Compound	Symmetry	Theory	Result
Zr2TiN4	No. 12	PET-MAD, harmonic, on a structure that the potential relaxed and DFT didn't	lowest optical phonon at Γ (negative if imaginary) by a learned potential 81 cm⁻¹; highest phonon at Γ without the LO shift by a learned potential 776 cm⁻¹; lowest phonon among the waves that double the cell (negative if imaginary) by a learned potential 55 cm⁻¹; most imaginary phonon (negative, or 0 if there is none) by a learned potential 0 cm⁻¹; top of the phonon spectrum by a learned potential 777 cm⁻¹; mean phonon frequency by a learned potential 387 cm⁻¹
SrInN	Cmcm	PET-MAD, harmonic, on a structure that the potential relaxed and DFT didn't	lowest optical phonon at Γ (negative if imaginary) by a learned potential 95 cm⁻¹; highest phonon at Γ without the LO shift by a learned potential 460 cm⁻¹; lowest phonon among the waves that double the cell (negative if imaginary) by a learned potential 60 cm⁻¹; most imaginary phonon (negative, or 0 if there is none) by a learned potential 0 cm⁻¹; top of the phonon spectrum by a learned potential 491 cm⁻¹; mean phonon frequency by a learned potential 214 cm⁻¹
Ge2MoN4	No. 194	PET-MAD, harmonic, on a structure that the potential relaxed and DFT didn't	lowest optical phonon at Γ (negative if imaginary) by a learned potential 27 cm⁻¹; highest phonon at Γ without the LO shift by a learned potential 881 cm⁻¹; lowest phonon among the waves that double the cell (negative if imaginary) by a learned potential 18 cm⁻¹; most imaginary phonon (negative, or 0 if there is none) by a learned potential 0 cm⁻¹; top of the phonon spectrum by a learned potential 881 cm⁻¹; mean phonon frequency by a learned potential 460 cm⁻¹
MnCo2CuInSi	P3m1	PET-OMat, harmonic, on a structure that the potential relaxed and DFT didn't	lowest optical phonon at Γ (negative if imaginary) by a learned potential 13 cm⁻¹; highest phonon at Γ without the LO shift by a learned potential 326 cm⁻¹; lowest phonon among the waves that double the cell (negative if imaginary) by a learned potential 6 cm⁻¹; most imaginary phonon (negative, or 0 if there is none) by a learned potential 0 cm⁻¹; top of the phonon spectrum by a learned potential 350 cm⁻¹; mean phonon frequency by a learned potential 197 cm⁻¹
SrHf2CoP4	No. 12	PET-OMat, harmonic, on a structure that the potential relaxed and DFT didn't	lowest optical phonon at Γ (negative if imaginary) by a learned potential 38 cm⁻¹; highest phonon at Γ without the LO shift by a learned potential 403 cm⁻¹; lowest phonon among the waves that double the cell (negative if imaginary) by a learned potential 22 cm⁻¹; most imaginary phonon (negative, or 0 if there is none) by a learned potential 0 cm⁻¹; top of the phonon spectrum by a learned potential 406 cm⁻¹; mean phonon frequency by a learned potential 206 cm⁻¹
LaCr3	No. 139	PET-OMat, harmonic, on a structure that the potential relaxed and DFT didn't	lowest optical phonon at Γ (negative if imaginary) by a learned potential 10 cm⁻¹; highest phonon at Γ without the LO shift by a learned potential 348 cm⁻¹; lowest phonon among the waves that double the cell (negative if imaginary) by a learned potential 5 cm⁻¹; most imaginary phonon (negative, or 0 if there is none) by a learned potential 0 cm⁻¹; top of the phonon spectrum by a learned potential 348 cm⁻¹; mean phonon frequency by a learned potential 197 cm⁻¹
Cu4TaO4	No. 3	PET-MAD, harmonic, on a structure that the potential relaxed and DFT didn't	lowest optical phonon at Γ (negative if imaginary) by a learned potential -46 cm⁻¹; highest phonon at Γ without the LO shift by a learned potential 952 cm⁻¹; lowest phonon among the waves that double the cell (negative if imaginary) by a learned potential -46 cm⁻¹; most imaginary phonon (negative, or 0 if there is none) by a learned potential -46 cm⁻¹; top of the phonon spectrum by a learned potential 969 cm⁻¹
CaFeIn	No. 139	PET-OMat, harmonic, on a structure that the potential relaxed and DFT didn't	lowest optical phonon at Γ (negative if imaginary) by a learned potential 7 cm⁻¹; highest phonon at Γ without the LO shift by a learned potential 319 cm⁻¹; lowest phonon among the waves that double the cell (negative if imaginary) by a learned potential -19 cm⁻¹; most imaginary phonon (negative, or 0 if there is none) by a learned potential -19 cm⁻¹; top of the phonon spectrum by a learned potential 319 cm⁻¹
WNi3P4	P-6m2	PET-MAD, harmonic, on a structure that the potential relaxed and DFT didn't	lowest optical phonon at Γ (negative if imaginary) by a learned potential 45 cm⁻¹; highest phonon at Γ without the LO shift by a learned potential 361 cm⁻¹; lowest phonon among the waves that double the cell (negative if imaginary) by a learned potential 24 cm⁻¹; most imaginary phonon (negative, or 0 if there is none) by a learned potential 0 cm⁻¹; top of the phonon spectrum by a learned potential 415 cm⁻¹; mean phonon frequency by a learned potential 241 cm⁻¹
La3Si3Sb	No. 63	PET-MAD, harmonic, on a structure that the potential relaxed and DFT didn't	lowest optical phonon at Γ (negative if imaginary) by a learned potential 31 cm⁻¹; highest phonon at Γ without the LO shift by a learned potential 392 cm⁻¹; lowest phonon among the waves that double the cell (negative if imaginary) by a learned potential 17 cm⁻¹; most imaginary phonon (negative, or 0 if there is none) by a learned potential 0 cm⁻¹; top of the phonon spectrum by a learned potential 392 cm⁻¹; mean phonon frequency by a learned potential 145 cm⁻¹
Mo2PdCu	Pmma	PET-MAD, harmonic, on a structure that the potential relaxed and DFT didn't	lowest optical phonon at Γ (negative if imaginary) by a learned potential 6 cm⁻¹; highest phonon at Γ without the LO shift by a learned potential 237 cm⁻¹; lowest phonon among the waves that double the cell (negative if imaginary) by a learned potential -31 cm⁻¹; most imaginary phonon (negative, or 0 if there is none) by a learned potential -31 cm⁻¹; top of the phonon spectrum by a learned potential 237 cm⁻¹
MnInSi	No. 4	PET-OMat, harmonic, on a structure that the potential relaxed and DFT didn't	lowest optical phonon at Γ (negative if imaginary) by a learned potential 2 cm⁻¹; highest phonon at Γ without the LO shift by a learned potential 460 cm⁻¹; lowest phonon among the waves that double the cell (negative if imaginary) by a learned potential -21 cm⁻¹; most imaginary phonon (negative, or 0 if there is none) by a learned potential -21 cm⁻¹; top of the phonon spectrum by a learned potential 461 cm⁻¹
Cu2Ge2Te3	No. 144	PET-MAD, harmonic, on a structure that the potential relaxed and DFT didn't	lowest optical phonon at Γ (negative if imaginary) by a learned potential 38 cm⁻¹; highest phonon at Γ without the LO shift by a learned potential 247 cm⁻¹; lowest phonon among the waves that double the cell (negative if imaginary) by a learned potential 25 cm⁻¹; most imaginary phonon (negative, or 0 if there is none) by a learned potential 0 cm⁻¹; top of the phonon spectrum by a learned potential 247 cm⁻¹; mean phonon frequency by a learned potential 133 cm⁻¹
CrHfTiO7	P2/c	PET-MAD, harmonic, on a structure that the potential relaxed and DFT didn't	lowest optical phonon at Γ (negative if imaginary) by a learned potential 38 cm⁻¹; highest phonon at Γ without the LO shift by a learned potential 952 cm⁻¹; lowest phonon among the waves that double the cell (negative if imaginary) by a learned potential -40 cm⁻¹; most imaginary phonon (negative, or 0 if there is none) by a learned potential -40 cm⁻¹; top of the phonon spectrum by a learned potential 998 cm⁻¹
Ca4SiO2	No. 12	PET-MAD, harmonic, on a structure that the potential relaxed and DFT didn't	lowest optical phonon at Γ (negative if imaginary) by a learned potential 5 cm⁻¹; highest phonon at Γ without the LO shift by a learned potential 537 cm⁻¹; lowest phonon among the waves that double the cell (negative if imaginary) by a learned potential -51 cm⁻¹; most imaginary phonon (negative, or 0 if there is none) by a learned potential -51 cm⁻¹; top of the phonon spectrum by a learned potential 539 cm⁻¹
FeInHf2O6	P21/c	PET-OMat, harmonic, on a structure that the potential relaxed and DFT didn't	lowest optical phonon at Γ (negative if imaginary) by a learned potential 19 cm⁻¹; highest phonon at Γ without the LO shift by a learned potential 771 cm⁻¹; lowest phonon among the waves that double the cell (negative if imaginary) by a learned potential 8 cm⁻¹; most imaginary phonon (negative, or 0 if there is none) by a learned potential 0 cm⁻¹; top of the phonon spectrum by a learned potential 771 cm⁻¹; mean phonon frequency by a learned potential 321 cm⁻¹
Ti2GeO5	P21/c	PET-MAD, harmonic, on a structure that the potential relaxed and DFT didn't	lowest optical phonon at Γ (negative if imaginary) by a learned potential 59 cm⁻¹; highest phonon at Γ without the LO shift by a learned potential 780 cm⁻¹; lowest phonon among the waves that double the cell (negative if imaginary) by a learned potential 21 cm⁻¹; top of the phonon spectrum by a learned potential 811 cm⁻¹
SrTiInSi2	No. 11	PET-MAD, harmonic, on a structure that the potential relaxed and DFT didn't	lowest optical phonon at Γ (negative if imaginary) by a learned potential 10 cm⁻¹; highest phonon at Γ without the LO shift by a learned potential 448 cm⁻¹; lowest phonon among the waves that double the cell (negative if imaginary) by a learned potential -80 cm⁻¹; most imaginary phonon (negative, or 0 if there is none) by a learned potential -80 cm⁻¹; top of the phonon spectrum by a learned potential 449 cm⁻¹
AlTi3N5	No. 12	PET-MAD, harmonic, on a structure that the potential relaxed and DFT didn't	lowest optical phonon at Γ (negative if imaginary) by a learned potential 110 cm⁻¹; highest phonon at Γ without the LO shift by a learned potential 922 cm⁻¹; lowest phonon among the waves that double the cell (negative if imaginary) by a learned potential 51 cm⁻¹; most imaginary phonon (negative, or 0 if there is none) by a learned potential 0 cm⁻¹; top of the phonon spectrum by a learned potential 922 cm⁻¹; mean phonon frequency by a learned potential 431 cm⁻¹
Bi3NbO5	No. 2	PET-MAD, harmonic, on a structure that the potential relaxed and DFT didn't	lowest optical phonon at Γ (negative if imaginary) by a learned potential 10 cm⁻¹; highest phonon at Γ without the LO shift by a learned potential 838 cm⁻¹; lowest phonon among the waves that double the cell (negative if imaginary) by a learned potential -12 cm⁻¹; most imaginary phonon (negative, or 0 if there is none) by a learned potential -12 cm⁻¹; top of the phonon spectrum by a learned potential 845 cm⁻¹
SrInO2(NO2)	No. 2	PET-MAD, harmonic, on a structure that the potential relaxed and DFT didn't	lowest optical phonon at Γ (negative if imaginary) by a learned potential 32 cm⁻¹; highest phonon at Γ without the LO shift by a learned potential 1388 cm⁻¹; lowest phonon among the waves that double the cell (negative if imaginary) by a learned potential 20 cm⁻¹; most imaginary phonon (negative, or 0 if there is none) by a learned potential 0 cm⁻¹; top of the phonon spectrum by a learned potential 1393 cm⁻¹; mean phonon frequency by a learned potential 374 cm⁻¹
Cu4SnO4	Immm	PET-MAD, harmonic, on a structure that the potential relaxed and DFT didn't	lowest optical phonon at Γ (negative if imaginary) by a learned potential 93 cm⁻¹; highest phonon at Γ without the LO shift by a learned potential 689 cm⁻¹; lowest phonon among the waves that double the cell (negative if imaginary) by a learned potential 22 cm⁻¹; most imaginary phonon (negative, or 0 if there is none) by a learned potential 0 cm⁻¹; top of the phonon spectrum by a learned potential 702 cm⁻¹; mean phonon frequency by a learned potential 300 cm⁻¹
LuNbO3	No. 57	PET-MAD, harmonic, on a structure that the potential relaxed and DFT didn't	lowest optical phonon at Γ (negative if imaginary) by a learned potential 19 cm⁻¹; highest phonon at Γ without the LO shift by a learned potential 680 cm⁻¹; lowest phonon among the waves that double the cell (negative if imaginary) by a learned potential 11 cm⁻¹; most imaginary phonon (negative, or 0 if there is none) by a learned potential 0 cm⁻¹; top of the phonon spectrum by a learned potential 680 cm⁻¹; mean phonon frequency by a learned potential 345 cm⁻¹
Zr2Zn2Sn	Cmmm	PET-MAD, harmonic, on a structure that the potential relaxed and DFT didn't	lowest optical phonon at Γ (negative if imaginary) by a learned potential 87 cm⁻¹; highest phonon at Γ without the LO shift by a learned potential 246 cm⁻¹; lowest phonon among the waves that double the cell (negative if imaginary) by a learned potential 22 cm⁻¹; most imaginary phonon (negative, or 0 if there is none) by a learned potential 0 cm⁻¹; top of the phonon spectrum by a learned potential 246 cm⁻¹; mean phonon frequency by a learned potential 145 cm⁻¹